{"formula": "removal of one hydrogen atom from an isolated N2H molecule to leave N2", "case": "parent molecule: diazenyl radical", "xc": "PBE0-D3(BJ)//ωB97X-D3(BJ)", "remark": "not checked against measurements; the neutral has a lower form", "bond dissociation energy at 0 K [eV]": -0.10}
{"formula": "the reaction HCOOH* → CHOH* + O* on Mo(110) precovered with 2.3 (Cp) per nm²", "case": "1.75 nm² cell", "xc": "optB88-vdW//rev-vdW-DF2", "remark": "not checked against measurements", "reaction energy (each species adsorbed separately) [eV]": -1.29}